DFT results

DFT-PBEsol run on Al3CaFe2 [P4/mmm] (remark: doubtful: it relaxed to a cell whose proportions differ from the given one's by over 8%) finished: density of electronic states g(E) within roughly 0.2 eV on either side of the Fermi level = 0.905 states/eV per atom, spin polarisation of the electronic states near the Fermi level = -55.77 %, Hill-averaged shear modulus GH = 67.31 GPa, polycrystalline Young's modulus (Hill) = 166.2 GPa, stiffness matrix element C11 = 165.3 GPa, stiffness matrix element C12 = 84.18 GPa
TM run on RhSbV [F-43m], at p = 2.5 GPa finished: density of electronic states g(E) within roughly 0.2 eV on either side of the Fermi level = 0.790 states/eV per atom, average band velocity magnitude at EF = 1.805 10⁵ m/s, spin polarisation of the electronic states near the Fermi level = 99.94 %, largest atomic spin magnetic moment = 1.091 μB
rVV10 run on SnCd3Se2Te2 [R3m], on the lattice of SnGe3Se2Te2 finished: density of electronic states g(E) within roughly 0.2 eV on either side of the Fermi level = 0.224 states/eV per atom
r2SCAN-L run on A15 triniobium tin, +1.6% axial strain in the [001] direction finished: density of electronic states g(E) within roughly 0.2 eV on either side of the Fermi level = 1.299 states/eV per atom
LAK run on InGa3P2Sb2 [Pm] finished: density of electronic states g(E) within roughly 0.2 eV on either side of the Fermi level = 0.014 states/eV per atom
DFT-PBEsol run on Ta5Ti [C2/m] finished: density of electronic states g(E) within roughly 0.2 eV on either side of the Fermi level = 1.491 states/eV per atom
r2SCAN+rVV10 run on CrB4 [Immm] finished: density of electronic states g(E) within roughly 0.2 eV on either side of the Fermi level = 0.097 states/eV per atom
HISS run on Mo4Nb [R-3m], in the VMo4 lattice finished: density of electronic states g(E) within roughly 0.2 eV on either side of the Fermi level = 0.341 states/eV per atom
HSE12s run on MoPd3 [P6_3/mmc] finished: density of electronic states g(E) within roughly 0.2 eV on either side of the Fermi level = 0.644 states/eV per atom, Hill-averaged shear modulus GH = 79.92 GPa, polycrystalline Young's modulus (Hill) = 214.9 GPa, stiffness matrix element C11 = 356.2 GPa, stiffness matrix element C12 = 209.3 GPa, stiffness matrix element C13 = 137.4 GPa
PBEsol+SOC run on CuHf2Ir [Fm-3m], in the Hf2FeCu lattice finished: density of electronic states g(E) within roughly 0.2 eV on either side of the Fermi level = 0.665 states/eV per atom
DFT-HSE06 run on AgCd2Zn [Pm] finished: density of electronic states g(E) within roughly 0.2 eV on either side of the Fermi level = 0.226 states/eV per atom
DFT-r2SCAN run on Nb4AsP3 [C2], -0.75% biaxial strain in the (001) plane finished: density of electronic states g(E) within roughly 0.2 eV on either side of the Fermi level = 0.101 states/eV per atom, energy relative to the unstrained structure = 2.470 meV atom⁻¹, half-trace of the in-plane stress tensor (compression negative) = -3.318 GPa